| compound | case | functional | remark | net GPC (W, 400 °C) [atoms/nm²] |
|---|---|---|---|---|
| W(110) surface under thermal ALD of W with W(CO)6, O2 and H2 supplied in turn | doses: 10 Pa for 2 s then 100 Pa for 10 s then 100 Pa for 10 s, with 5 s purges | a mean-field microkinetic model on rev-vdW-DF2 (worse than guessing on published processes) | this model missed its lab check; the model has no sink for the precursor's carbon, so any that stays limits growth; saturation is unsure, as dense layers rebuild the surface; self-limited growth | 1.6 |